Formula & Space group & Case & Theory & Distance from the Si atom to its nearest neighbour, Te (charge +4) [Å] & Displacement of the Si atom from the lattice site (charge +4) [Å] & Distance from the Si atom to its nearest neighbour, Te (charge 0) [Å] & Displacement of the Si atom from the lattice site (charge 0) [Å] & Distance from the Si atom to its nearest neighbour, Bi (charge -2) [Å] & Displacement of the Si atom from the lattice site (charge -2) [Å] \\
\hline
rhombohedral Bi$_{2}$Te$_{3}$ & #166 & Si$_{Te}$ center, occupying the 6c position, with site-to-neighbor distances to 3 Bi and 2 Te averaging 3.36 Å & HSE & 2.62 & 2.25 & 2.65 & 0.26 & 2.80 & 0.20 \\